Simulation summary

Mn2FeAl3 (space group P4/mmm), (100) surface, ending in half a plane of Mn2Fe over 3 Al; r2SCAN; WF 4.15 eV
Mg2Ir5GeB2 (210) (space group P4/mbm), Ir2B2-terminated, with Ir beneath; r2SCAN; WF 5.21 eV
BaMg2Sn2 (106) (space group P4/nmm), Mg3Sn-terminated, with MgSn3 beneath; r2SCAN; WF 3.70 eV
BeCN2 (space group I-42d), interstitial Be; r2SCAN with HSE06 band edges; no. of unpaired electrons for defect charge +2 0.00; no. of unpaired electrons for defect charge +1 1; no. of unpaired electrons for defect charge 0 0.00; no. of unpaired electrons for defect charge -1 1; no. of unpaired electrons for defect charge -2 0.00
zinc-blende beryllium selenide (space group F-43m), As_Se; r2SCAN with HSE06 band edges (remark: further charges may be stable); no. of unpaired electrons for defect charge 0 1; no. of unpaired electrons for defect charge -1 0.00
CaCo2O4 (space group Pnma), Co on Ca's site; r2SCAN with HSE06 band edges; no. of unpaired electrons for defect charge +1 0.00; no. of unpaired electrons for defect charge 0 3; no. of unpaired electrons for defect charge -1 4
Ba2Mg(BO3)2 (space group R-3m), Dy on Ba's site; HSE06 (remark: 4f levels left out); transition level ε(0/+) measured from the VBM 4.53 eV; transition level ε(0/+) measured down from the CBM 2.08 eV; transition level ε(-/0) measured from the VBM 5.40 eV; transition level ε(-/0) measured down from the CBM 1.21 eV; transition level ε(2-/-) measured from the VBM 6.30 eV; transition level ε(2-/-) measured down from the CBM 0.31 eV
Cu2HgSnS4 (110) (space group I-42m), HgSnS2-terminated, with S beneath; r2SCAN; WF 5.21 eV
K4GeSe4 (space group P-43n), H_i; r2SCAN+rVV10 with HSE06 band edges; transition level ε(0/+) measured from the VBM 2.06 eV; transition level ε(0/+) measured down from the CBM 1.17 eV; transition level ε(-/0) measured from the VBM 2.34 eV; transition level ε(-/0) measured down from the CBM 0.89 eV
TlGaTe2 (thallium gallium telluride) (space group I4/mcm), (101) face, Te-terminated, with TlGa beneath; r2SCAN+rVV10; directionally averaged tensile surface stress -0.1 N/m
Bi2AsS2 (space group C2/m); r2SCAN+rVV10; E_exf 39.0 meV/Å^2; exfoliation energy per atom 185 meV/atom; monolayer IP 4.13 eV
wurtzite GaN (space group P63mc), As on N's site next to Be on Ga's site; r2SCAN (remark: As_N–Be_Ga can rearrange into a lower defect); metastable transition level ε(2+/3+) measured from the VBM -0.54 eV